Calculated properties

amorphous SiO2 with 4.1 OH/nm², band of the Si-O stretch of OH bonded to Si (mixed with the antisymmetric Si-O stretch of O bonded to two Si; the lower in wavenumber of 2 such; 2 modes per cell) at the reacting site after the step O-H* + O-SiMe2(NMe2)* → (O)2SiMe2* + HNMe2 (earlier: SiMe2(NMe2)2 binds at O-H and loses NMe2 as HNMe2), simulation cell of 1.5 nm²
functional: r²SCAN+rVV10
remark: one small patch, and a learned potential made the glass; the product may have lower forms
avg. bond length (stretching bonds): 1.611 angstrom
Cartesian IFC between the bonded atoms in the bond direction: 29.5 eV/Å²
share of the assigned vibration in the band: 61 %

Si(100)-(2×1)-H phase with all dimers doubly occupied as H–Si–Si–H, band of the symmetric Ir-O stretch of O bonded to C and Ir (mixed with the C-C stretch of CH3 bonded to C; one mode per cell) at the reacting site after the step Si-H* + Ir(acac)3 → Si-Ir(acac)2* + Hacac, simulation cell of 1.2 nm²
functional: rev-vdW-DF2
remark: the product may have lower forms
avg. bond length (stretching bonds): 2.012 angstrom

(0001) surface of β-Si3N4 bearing 6.0 NH2 and 6.0 NH per square nanometer, band of the antisymmetric N-H stretch of weakly hydrogen-bonded NH2 bonded to Hf and Si (one mode per cell) at the reacting site before the step N-HfCl3* + N2H4 → N-HfCl2(NHNH2)* + HCl (earlier: HfCl4 binds at N-H and loses Cl as HCl), simulation cell of 1.5 nm²
functional: r²SCAN+rVV10
avg. bond length (stretching bonds): 1.013 angstrom
Cartesian IFC between the bonded atoms in the bond direction: 41.1 eV/Å²
hydrogen bond length H···Cl or H···N: 2.49 angstrom

Ge(001)-2×1 surface without adsorbates, band of the symmetric Ge-H stretch of GeH3 bonded to Ge (one mode per cell) at the reacting site after the step GeH4(g) → GeH3* + H* (at the two atoms of one dimer (bare Ge and bare Ge)), simulation cell of 2.6 nm²
functional: rev-vdW-DF2
remark: the product may have lower forms
avg. bond length (stretching bonds): 1.544 angstrom

Ir(111) + 1/4 ML O (fcc hollows, 2×2), band of the antisymmetric Pt-C stretch of CH bonded to two C and Pt (mixed with the skeletal bend at CH bonded to two C and Pt; one mode per cell) at the reacting site after the step Pt(MeCp)Me3 → C9H15Pt* + H* (Pt(MeCp)Me3 dissociates at a C-H bond of the ring's methyl), simulation cell of 1.0 nm²
functional: DFT (PBEsol)
remark: the product may have lower forms
avg. bond length (stretching bonds): 2.310 angstrom